Calculated properties

| crystal | case | theory | remark | core-level Pt 4f7/2 binding energy (from the Fermi level, calibrated to one measured line) [eV] | core-level Pt 4f7/2 binding-energy shift (relative to the substrate's own line) [eV] |
|---|---|---|---|---|---|
| Pt(111) (clean surface) | surface Pt atom (bonded to 9 Pt, and to Ru of the adsorbate; level with the adsorbate-free surface's top heavy atom) beside the adsorbed product of the step Ru(dmbd)(CO)3 → Ru(dmbd)(CO)2* + CO* (dmbd = 2,3-dimethylbutadiene), coverage 0.94 per nm² | PBEsol ΔSCF on r2SCAN+rVV10 geometries | its lab check passed, but had no case like this; the program warned about the relaxation's electronic state; the product may have lower forms | 71.10 | 0.04 |